formula; symmetry; system; method; dual-sign Seebeck coefficient at 600 K [μV K⁻¹]
PbSnTe₂; R3̄m; temperature: 600, bands: hse06, doping: 19; Boltzmann transport in two models of scattering (r²SCAN's bands fitted to HSE06's, with spin-orbit coupling); 0.0